formula, space group, case, method, remark, result
HfO2, Pca21, Pd-for-Hf substitution (Pd_Hf), HSE06, less sure for a partly filled d or f shell; the host's gap may be too narrow, (-2/-3) CTL above the VBM 3.92 eV; (-2/-3) CTL below the CBM 2.16 eV; (-3/-4) CTL above the VBM 4.57 eV; (-3/-4) CTL below the CBM 1.51 eV
"cadmium interstitial in hydrogenated silicon nitride glass (SiN:H), 20 at.% hydrogen", -, averaged over cells with only the lowest-energy site of each counted, PBEsol on r2SCAN geometries, not checked against measurements; the glass is a bond-switching model, (+2/0) CTL above the VBM 1.27 eV